According to r2SCAN-D4/SMD//B3LYP-D4, the cleavage of the Si–Ge bond by aqueous F⁻ in the SiH(GeH3)F-GeH3 cluster model of SiGe (3 extra explicit H2O, [etchant] = 1 M, associative pathway) (remark: this method missed its lab check) has a Gibbs energy of the product complex relative to the separated reactants (25 °C) of -76.7 kJ/mol. According to ωB97M-V/SMD//B3LYP-D4, the aqueous cleavage of the Ti-O bond of TiF3-OTi(OH)3 (a cluster model of TiO2) by F⁻ (3 further explicit waters, etchant at 1 mol/L, a path on which the metal first binds the new group) (remark: this method missed its lab check; includes the metal's uptake of water; the metal may hold too few waters; forms with a further bridge, which can be much lower, were left out) has a Gibbs energy of the product complex relative to the separated reactants (25 °C) of -27.4 kJ/mol. At the r2SCAN-D4/SMD//B3LYP-D4 level, OH⁻-induced Si–N bond breaking in water at the SiF-NH vertex of a Si4(NH)6 cage that represents silicon nitride and carries H at its remaining vertices (3 extra explicit H2O, [etchant] = 1 M, associative pathway) (remark: this method missed its lab check) shows a Gibbs energy of the product complex relative to the separated reactants (25 °C) of -120.8 kJ/mol. According to r2SCAN-D4/SMD//B3LYP-D4, the Sn(OH)3-OSn(OH)3 + HF2⁻ + NH4⁺ reaction (aqueous, Sn-O cleavage, SnO2 cluster model) (reactants plus 3 explicit H2O, preformed etchant complex conc. 1 M, incoming group attaches to the metal first) (remark: this method missed its lab check; includes the metal's uptake of water; the metal may hold too few waters; forms with a further bridge, which can be much lower, were left out) has a Gibbs energy of the product complex relative to the separated reactants (25 °C) of -111.5 kJ/mol. At the ωB97M-V/SMD//B3LYP-D4 level, the wet-etch reaction in which aqueous OH⁻ breaks the Si-Si bond of silicon modeled as a SiH2(OH)-Si(OH)3 cluster (3 extra explicit H2O, [etchant] = 1 M, associative pathway) (remark: this method missed its lab check) shows a Gibbs energy of the product complex relative to the separated reactants (25 °C) of -147.4 kJ/mol. At the DLPNO-CCSD(T)/CBS//B3LYP-D4 plus ωB97M-V/SMD solvation level, the aqueous cleavage of the Si-Ge bond of SiF3-GeH3 (a cluster model of SiGe) by HF (3 further explicit waters, etchant at 1 mol/L, associative path) (remark: this method missed its lab check) shows a Gibbs energy of the product complex relative to the separated reactants (25 °C) of -77.3 kJ/mol. According to ωB97M-V/C-PCM//B3LYP-D4, the aqueous cleavage of the Si-Sb bond of SiH2(OH)-SbH2 (a cluster model of antimony-doped silicon) by F⁻ (3 extra explicit H2O, [etchant] = 1 M, associative pathway) (remark: this method missed its lab check) has a Gibbs energy of the product complex relative to the separated reactants (25 °C) of -43.1 kJ/mol. According to ωB97M-V/C-PCM//B3LYP-D4, the scission by HF(aq) with CH3COOH(aq) of the Si–N bond in the Si(OH)3-N(SiH3)2 cluster model of SiN_x (3 more waters included explicitly, 1 mol dm⁻³ etchant with its components already associated, proceeds associatively) (remark: this method missed its lab check) has a Gibbs energy of the product complex relative to the separated reactants (25 °C) of -19.9 kJ/mol.